Within PBEsol ΔSCF on r²SCAN+rVV10 geometries, a C atom (bonded to 3 H and N; one of 2 alike) of intact adsorbed HNMe2 on bare RuAl (110) substrate (at a coverage of 1.00/nm²) (remark: not checked against measurements) is found to have a core-level C 1s binding-energy shift (relative to C bonded to 3 H and N in gaseous HNMe2, after adding the adsorbate-free surface's work function) of -0.87 eV.

Within r²SCAN ΔSCF on r²SCAN+rVV10 geometries, a C atom (bonded to H, 2 C and Hf; C-C 1.42 to 1.47 Å, C-Hf 2.47 Å) of intact adsorbed HfCp2Me2 on pristine molybdenum (110) substrate (at a coverage of 0.89/nm²) (remark: not checked against measurements; partly dissociated, with a bond stretched by over 18%; at best metastable, as a reacted form is lower) is found to have a core-level C 1s binding-energy shift (relative to C bonded to H, 2 C and Hf in gaseous HfCp2Me2, after adding the adsorbate-free surface's work function) of -1.45 eV, an initial-state part of the C 1s shift (relative to C bonded to H, 2 C and Hf in gaseous HfCp2Me2, after adding the adsorbate-free surface's work function) of 0.99 eV and a final-state (screening) part of the C 1s shift (relative to C bonded to H, 2 C and Hf in gaseous HfCp2Me2, after adding the adsorbate-free surface's work function) of -2.44 eV.

A C atom (in a molecule with no bond to the surface; bonded to 3 H and N; one of 2 alike) of intact adsorbed SiMe3(NMe2) on amorphous SiO2 with 4.1 OH per nm² (coverage 0.69 per nm²) was studied in PBEsol ΔSCF on r²SCAN+rVV10 geometries (remark: not checked against measurements; one small patch, and a learned potential made the glass; the surface is metastable, as it has a lower form), where its C 1s binding energy shift vs. C bound to 3 H and N in gas-phase DMATMS equals 0.14 eV.

Within r²SCAN ΔSCF on r²SCAN+rVV10 geometries, a C atom (in C6H18N3Zr; bonded to 3 H and N; C-N 1.46 Å) of reacted Zr(NMe2)4 (split into C6H18N3Zr (on O and Zr) and C2H6N (on Zr)) on pristine (-111) facet of m-ZrO2 (at a coverage of 0.75/nm²) (remark: not checked against measurements; other products may be lower) is found to have a C 1s core-level shift relative to C bonded to 3 H and N in gas-phase Zr(NMe2)4 of -0.85 eV, a ΔEB(C 1s), initial-state part (vs. C bound to 3 H and N in gas-phase Zr(NMe2)4) of 0.41 eV and a final-state (screening) part of the C 1s shift (relative to C bonded to 3 H and N in gaseous Zr(NMe2)4) of -1.26 eV.

Within RPBE ΔSCF on r²SCAN+rVV10 geometries, a C atom (bonded to H, 2 C and Ru, and to Rh of the surface) of intact adsorbed Ru(EtCp)2 on pristine rhodium (111) substrate (at a coverage of 1.01/nm²) (remark: not checked against measurements; partly dissociated, with a bond stretched by over 18%) is found to have a carbon 1s core-electron binding energy plus the adsorbate-free surface's work function, relative to C bonded to H, 2 C and Ru in gas-phase bis(ethylcyclopentadienyl)ruthenium(II) (1.43, 1.43 and 2.18 Å from its heavy neighbours) of -0.29 eV.

Within HSE06 ΔSCF on r²SCAN+rVV10 geometries, a C atom (in C2H6Al; bonded to 3 H and Al; one of 2 alike) of reacted AlMe3 (split into C2H6Al (on Ge) and CH3 (on Ge)) on clean Ge(100)-p(2×2) with buckled dimers (at a coverage of 0.78/nm²) (remark: not checked against measurements; other products may be lower) is found to have a C 1s XPS chemical shift vs. gas-phase Al(CH3)3 (its C bonded to 3 H and Al) of -1.03 eV.

Within PBEsol ΔSCF on r²SCAN+rVV10 geometries, a C atom (bonded to 2 H and 2 C; one of 2 alike) of intact adsorbed BuOH on hydroxylated m-HfO2(-111) with terminal and bridging OH coverages of 2.3 and 2.3 nm⁻² (at a coverage of 0.76/nm²) (remark: not checked against measurements) is found to have a core-level C 1s binding-energy shift (relative to C bonded to 2 H and 2 C in gaseous BuOH, 1.51 and 1.52 Å from its heavy neighbours) of -0.08 eV.

A C atom (bonded to 2 H and 2 C; one of 2 alike) of intact adsorbed BuSH on 0.25 ML O(fcc)/Ir(111)-(2×2) (at a coverage of 0.98/nm²) was studied in r²SCAN ΔSCF on r²SCAN+rVV10 geometries (remark: not checked against measurements; the hole is probably overscreened in this small cell), where its core-level C 1s binding-energy shift (relative to C bonded to 2 H and 2 C in gaseous BuSH, 1.52 and 1.53 Å from its heavy neighbours, after adding the adsorbate-free surface's work function) equals -0.60 eV and its final-state (screening) part of the C 1s shift (relative to C bonded to 2 H and 2 C in gaseous BuSH, 1.52 and 1.53 Å from its heavy neighbours, after adding the adsorbate-free surface's work function) equals -1.51 eV.

Within r²SCAN ΔSCF on r²SCAN+rVV10 geometries, a C atom (in C7H9; bonded to 3 H and C) of the adsorbed product of the step Ru(EtCp)2 → Ru(EtCp)* + EtCp* on Ru(0001) slab with an ordered (2×2) overlayer of O adatoms in threefold hcp positions (¼ monolayer) (at a coverage of 0.99/nm²) (remark: not checked against measurements; the product may have lower forms; the hole is probably overscreened in this small cell) is found to have a core-level C 1s binding-energy shift (relative to C bonded to 3 H and C in gaseous Ru(EtCp)2, after adding the adsorbate-free surface's work function) of 0.22 eV and a final-state (screening) part of the C 1s shift (relative to C bonded to 3 H and C in gaseous Ru(EtCp)2, after adding the adsorbate-free surface's work function) of -1.61 eV.

A C atom (in C3H7Cl2Si; bonded to 2 H and 2 C) of the adsorbed product of the step O-H* + Si(nPr)Cl3 → O-Si(nPr)Cl2* + HCl on hydroxylated α-Al2O3(0001) surface with 15.3 bridging OH groups per nm² (at a coverage of 0.73/nm²) was studied in HSE06 ΔSCF on r²SCAN+rVV10 geometries (remark: not checked against measurements; the product may have lower forms), where its core-level C 1s binding-energy shift (relative to C bonded to 2 H and 2 C in gaseous Si(nPr)Cl3) equals -2.12 eV.

The C_S–V_W complex in 2H-tungsten disulphide in No. 194 (2H polytype, at the measured lattice, charge -2, atom: C with 2 S at 1.79 Å and 2 W at 2.13 to 2.25 Å, part of the defect) was studied in HSE06 ΔSCF on r²SCAN geometries (remark: such values missed their lab check), where its C 1s core-level shift with respect to C_S in the -2 charge state equals 2.51 eV.

A C atom (bonded to 3 Si at 1.78 to 1.79 Å; 0.0 Å from the defect's centre; 0.2 Å into the 4H-SiC from the interface) at a C dangling bond (backed by three Si) (charge -1; 0.2 Å into the 4H-SiC from the interface) in a stack of 4H-SiC(1-100) with an overlayer of SiO2 was studied in r²SCAN ΔSCF on HSE06 geometries (remark: atoms' shifts narrowly missed their lab check; one small model of the interface), where its C 1s chemical shift relative to the same atom in the absence of the defect equals -2.49 eV.

Within RPBE ΔSCF on r²SCAN+rVV10 geometries, a C atom (bonded to H, O and C, and to Ti of the surface) of intact adsorbed benzaldehyde on bare TiN (100) substrate (at a coverage of 0.86/nm²) (remark: not checked against measurements) is found to have a core-level C 1s binding-energy shift (relative to C bonded to H, O and C in gaseous benzaldehyde, after adding the adsorbate-free surface's work function) of -4.95 eV.

Within PBEsol ΔSCF on r²SCAN geometries, the C_N–Ge_Si complex in β-trisilicon tetranitride (charge +1, on the N site with 3 Si at 1.73 Å, atom: C with 1 N at 1.69 Å, 2 Si at 1.89 to 1.90 Å and 1 Ge at 1.95 Å, part of the defect) (remark: such values missed their lab check) is found to have a C 1s core-level shift with respect to C_Si in the 0 charge state of -4.07 eV.

A C atom (bonded to 6 Ti at 2.02 to 2.21 Å; 3.0 Å from the defect's centre; 1.9 Å into the electrode from the electrode's outer plane) at interstitial O (4.1 Å into the electrode from the electrode's outer plane) in a stack of Ti3AlC–monoclinic HfO2–Ti3AlC junction with all three layers (001)-oriented was studied in PBEsol ΔSCF on r²SCAN geometries (remark: atoms' shifts narrowly missed their lab check; one small model of the interface; the stack's own moments are left out), where its C 1s chemical shift relative to the same atom in the absence of the defect equals 0.05 eV, its C 1s core-level shift in the initial-state approximation, with respect to the same atom in the absence of the defect equals 0.06 eV and its final-state (screening) contribution to the C 1s binding energy shift relative to the same atom in the defect-free structure equals -0.01 eV.

Within r²SCAN ΔSCF on r²SCAN+rVV10 geometries, a C atom (in C5H7O2; bonded to 3 H and C; one of 2 alike) of reacted acetylacetone (enol) (split into C5H7O2 (on Ga) and H (on N)) on bare GaN (10-10) substrate (at a coverage of 1.01/nm²) (remark: not checked against measurements; other products may be lower) is found to have a C 1s binding energy shift relative to C bonded to 3 H and C in gas-phase Hacac (1.50 Å from its heavy neighbor) of -0.86 eV, an initial-state part of the C 1s shift (relative to C bonded to 3 H and C in gaseous Hacac, 1.50 Å from its heavy neighbour) of 0.43 eV and a final-state (screening) part of the C 1s shift (relative to C bonded to 3 H and C in gaseous Hacac, 1.50 Å from its heavy neighbour) of -1.29 eV.

Within r²SCAN ΔSCF on r²SCAN+rVV10 geometries, a C atom (in CH3Al; bonded to 3 H and Al) of reacted AlMe3 (split into CH3Al (on Co and Si) and 2 × CH3 (on Si)) on CoSi2(111) without adsorbates, its outer trilayer consisting of one Co plane between two Si planes (at a coverage of 0.91/nm²) (remark: not checked against measurements; other products may be lower) is found to have a C 1s XPS chemical shift vs. gas-phase Al(CH3)3 (its C bonded to 3 H and Al), corrected by adding the work function of the surface without the adsorbate of -1.12 eV, an initial-state part of the C 1s shift (relative to C bonded to 3 H and Al in gaseous AlMe3, after adding the adsorbate-free surface's work function) of 0.94 eV and a final-state (screening) part of the C 1s shift (relative to C bonded to 3 H and Al in gaseous AlMe3, after adding the adsorbate-free surface's work function) of -2.06 eV.

A C atom (in CO; bonded to O, and to 3 Cu of the surface) of reacted Fe(CO)5 (split into C4FeO4 (on Cu) and CO (on Cu)) on pristine copper (111) substrate (at a coverage of 1.14/nm²) was studied in PBEsol ΔSCF on r²SCAN+rVV10 geometries (remark: not checked against measurements; other products may be lower), where its core-level C 1s binding-energy shift (relative to C bonded to O and Fe in gaseous Fe(CO)5, the mean over its unlike such atoms, after adding the adsorbate-free surface's work function) equals -3.25 eV.

Within r²SCAN ΔSCF on r²SCAN+rVV10 geometries, a C atom (bonded to 3 H and C; 2.1 Å above the adsorbate-free surface's top heavy atom) of intact adsorbed InEt3 on clean amorphous InGaZnO4 (at a coverage of 0.86/nm²) (remark: not checked against measurements; one small patch, and a learned potential made the glass; at best metastable, as a reacted form is lower) is found to have a core-level C 1s binding-energy shift (relative to C bonded to 3 H and C in gaseous InEt3) of -0.21 eV, an initial-state part of the C 1s shift (relative to C bonded to 3 H and C in gaseous InEt3) of 0.80 eV and a final-state (screening) part of the C 1s shift (relative to C bonded to 3 H and C in gaseous InEt3) of -1.01 eV.

A C atom (in C3H9Si; bonded to 3 H and Si, and to Al of the surface) of the adsorbed product of the step SiMe3(NMe2) → SiMe3* + NMe2* on bare AlN (10-10) substrate (at a coverage of 1.08/nm²) was studied in r²SCAN ΔSCF on r²SCAN+rVV10 geometries (remark: not checked against measurements; the product may have lower forms), where its C 1s binding energy shift vs. C bound to 3 H and Si in gas-phase DMATMS equals 0.00 eV, its initial-state contribution to the C 1s core-level shift relative to C bonded to 3 H and Si in gas-phase SiMe3(NMe2) equals 1.54 eV and its C 1s final-state shift relative to C bonded to 3 H and Si in gas-phase DMATMS equals -1.54 eV.

A C atom (bonded to H and 2 C, and to Si of the surface) of intact adsorbed CoCp(CO)2 on clean Si(100)-p(2×2) with buckled dimers (at a coverage of 0.85/nm²) was studied in HSE06 ΔSCF on r²SCAN+rVV10 geometries (remark: not checked against measurements; partly dissociated, with a bond stretched by over 18%), where its core-level C 1s binding-energy shift (relative to C bonded to H, 2 C and Co in gaseous CoCp(CO)2) equals -1.44 eV.